Simulation summary

[DFT-r2SCAN] tetragonal TiNb4Mo5 (P4/mmm), (110) slab, t_film = 4.5 Å (remark: doubtful): electronic DOS in a window of about ±0.2 eV centered on the Fermi energy = 1.504 states/eV per atom
[BEEF-vdW] orthorhombic Y2Ge3 (Immm), (001) slab, t_film = 4.2 Å: electronic DOS in a window of about ±0.2 eV centered on the Fermi energy = 1.107 states/eV per atom
[DFT-PBEsol] orthorhombic FeIr2Rh (Pmm2), (110) slab, t_film = 4.3 Å (remark: not the ground state): electronic DOS in a window of about ±0.2 eV centered on the Fermi energy = 1.321 states/eV per atom, spin polarisation in the vicinity of the Fermi level = 3.37 %, maximum local spin moment = 2.840 μ_B
[DFT-HSE06] tetragonal Ta5Ru (P4/mmm): electronic DOS in a window of about ±0.2 eV centered on the Fermi energy = 0.569 states/eV per atom
[DFT-r2SCAN] hexagonal Mg3La (P63/mmc): electronic DOS in a window of about ±0.2 eV centered on the Fermi energy = 0.883 states/eV per atom
[r2SCAN+rVV10] NbPd2 (I4/mmm), (110) surface, 9.4 Å film: electronic DOS in a window of about ±0.2 eV centered on the Fermi energy = 0.710 states/eV per atom
[DFT-HSE06] orthorhombic Sb4Se3Te3 (Immm): electronic DOS in a window of about ±0.2 eV centered on the Fermi energy = 0.493 states/eV per atom
[DFT-PBEsol] hexagonal Sc2ZrO (P63/mmc): electronic DOS in a window of about ±0.2 eV centered on the Fermi energy = 0.770 states/eV per atom, arithmetic mean of the Voigt and Reuss shear moduli = 59.19 GPa, Hill Young's modulus EH = 149.9 GPa, C11 = 207.7 GPa, C12 = 65.10 GPa, C13 = 52.35 GPa
[vdW-DF-cx] hexagonal Mg4Zn3 (P63/m), (0001) slab, t_film = 11.5 Å: electronic DOS in a window of about ±0.2 eV centered on the Fermi energy = 0.416 states/eV per atom
[DFT-r2SCAN] rhombohedral Hf2GaN (R3m): electronic DOS in a window of about ±0.2 eV centered on the Fermi energy = 0.326 states/eV per atom, avg. Fermi velocity vF = 5.602 10⁵ m/s
[DFT-PBEsol] VPt3Zn2, (110)-cut slab, thickness ≈ 8 Å, indexed as {110} in the underlying tetragonal cell, Ni substituted for the outermost Pt: electronic DOS in a window of about ±0.2 eV centered on the Fermi energy = 0.789 states/eV per atom, spin polarisation in the vicinity of the Fermi level = 8.13 %, maximum local spin moment = 1.221 μ_B
[r2SCAN+SOC] V2GaC MAX phase: electronic DOS in a window of about ±0.2 eV centered on the Fermi energy = 0.567 states/eV per atom
[DFT-PBEsol] Cu3In (I4/mmm), (100) surface, 7.6 Å film: electronic DOS in a window of about ±0.2 eV centered on the Fermi energy = 0.367 states/eV per atom
[DFT-PBEsol] tetragonal Mg4Cu5Zn (P4/mmm), (110) slab, t_film = 6.5 Å (remark: doubtful): electronic DOS in a window of about ±0.2 eV centered on the Fermi energy = 0.316 states/eV per atom
[DFT-PBEsol] AgCu (P4/nmm), (100) surface, 7.1 Å film: electronic DOS in a window of about ±0.2 eV centered on the Fermi energy = 0.340 states/eV per atom
[DFT-PBEsol] tetragonal Sc4PdIn3 (P4/mmm): electronic DOS in a window of about ±0.2 eV centered on the Fermi energy = 0.714 states/eV per atom
[MS-PBEl] tetragonal HfTi2C2N (I4mm), (110) slab, t_film = 6.6 Å: electronic DOS in a window of about ±0.2 eV centered on the Fermi energy = 0.262 states/eV per atom
[BEEF-vdW] rhombohedral Pd4Ag (R-3m), (10-11) slab, t_film = 9.5 Å: electronic DOS in a window of about ±0.2 eV centered on the Fermi energy = 1.713 states/eV per atom
[r2SCAN+D3(BJ)-ATM] RhPd5 (P4/mmm), (110) surface, 7.7 Å film (remark: doubtful): electronic DOS in a window of about ±0.2 eV centered on the Fermi energy = 1.913 states/eV per atom
[DFT-r2SCAN] orthorhombic Pd6Au5In (Immm), (001) slab, t_film = 12.5 Å: electronic DOS in a window of about ±0.2 eV centered on the Fermi energy = 0.379 states/eV per atom
[DFT-r2SCAN] orthorhombic tungsten monoboride, (100) slab, t_film = 9.5 Å: electronic DOS in a window of about ±0.2 eV centered on the Fermi energy = 0.403 states/eV per atom
[DFT-PBEsol] tetragonal Pt3Cu (P4/mmm), (110) slab, t_film = 5.8 Å: electronic DOS in a window of about ±0.2 eV centered on the Fermi energy = 1.421 states/eV per atom
[DFT-r2SCAN] monoclinic In2Te (C2/m): electronic DOS in a window of about ±0.2 eV centered on the Fermi energy = 0.344 states/eV per atom
[DFT-HSE06] rhombohedral Mg3ZrCu4 (R-3m): electronic DOS in a window of about ±0.2 eV centered on the Fermi energy = 0.350 states/eV per atom